DFT results

InAlZnO4 (space group R3m) | DFT (PBE) | calculated smallest direct gap 2.056 eV
ZrSi5N8 (space group I-4) | PET-OMat-S+D3(BJ) (machine-learned potential) | volume 10.5 Å³ per atom
MnBi2Se2Te2 (space group R3m), +1% biaxial strain in the (0001) plane | MACE-MPA-0+D3(BJ) (machine-learned potential) | volume 28.4 Å³ per atom
ScYN2 (space group P4/mmm) | HSE06 hybrid DFT | calculated band gap 0.95 eV
α-gallium nitride | GW (G₀W₀@PBE) | calculated smallest direct gap 2.803 eV [experiment: band gap 3.44 eV (wurtzite, 300 K)]
YbSi (space group Cmcm), +1% isotropic strain within the (100) plane | DFT (PBEsol) | density of states within about 0.2 eV of the Fermi level 1.929 states/eV per atom
tantalum carbide (TaC) (space group P6_3/mmc), keeping the TaN lattice | DFT (PBEsol) | density of states within about 0.2 eV of the Fermi level 0.605 states/eV per atom | mean Fermi velocity 4.577 10⁵ m/s
W2MoN3 (space group Amm2), -1% isotropic strain within the (001) plane | r2SCAN meta-GGA (remark: doubtful) | energy relative to the unstrained cell 5.447 meV/atom
MgMn7O8 (space group Cm) | PBE+U | energy of formation -2.10 eV per atom
B2NP (space group R3m) | DFT (PBEsol) (remark: without LO-TO splitting) | top optical phonon 986 cm⁻¹
Mo3NbS8 (space group P-6m2) | r2SCAN+rVV10 (remark: doubtful: it includes the strain energy of another functional's geometry) | energy of formation -1.09 eV per atom
zinc blende indium phosphide, +2% biaxial strain in (001), no Poisson relaxation | rev-vdW-DF2 (remark: doubtful: the gap is so narrow that the bands may be crossed or inverted) | calculated smallest direct gap 0.127 eV [experiment: unstrained InP (cubic (-43m), F-43m): band gap 1.35 eV]
Ca2ZrPbO6 (space group P4/mmm) | DFT (PBE) | calculated smallest direct gap 2.098 eV
Sn2PbSeTe2 (space group P3m1) | DFT (PBEsol) | volume 30.2 Å³ per atom
Zr4S4SeTe3 (space group R3m) | PET-MAD-S 1.6 (machine-learned potential) | volume 27.9 Å³ per atom
niobium(V) oxide (Nb2O5) (space group Pmm2) | PBE0@PBE | calculated smallest direct gap 4.609 eV [experiment: Nb2O5 (orthorhombic, Pbam): band gap 3.5 eV]